RPBE gives Ni at the Σ11 (113)[1-10] symmetric tilt grain boundary in fcc Cu (one solute atom per 0.85 nm²) (remark: the same calculation in r2SCAN missed its lab check) an impurity segregation energy from substitutional solution in bulk copper, energetically most favourable site (negative if bound) of 0.02 eV.

RPBE gives Mg at the coincidence interface of Cu(111) with N-terminated TiN(111) (one solute atom per 0.66 nm², matched at 4:3 surface cells, rotated by 30°, TiN strained by -2.4% and -2.4%) (remark: not checked against measurements; an idealized interface, with no sites tried inside the TiN; the two sides sheared, so it depends on the coverage) an impurity segregation energy from substitutional solution in bulk copper, energetically most favourable site (negative if bound) of -1.15 eV.